1. CdTi<sub>2</sub>Cl<sub>4</sub> (C2/m, #12): DFT-PBEsol Cl-site bond length averaged over the 3 nearest neighbours 2.465 angstrom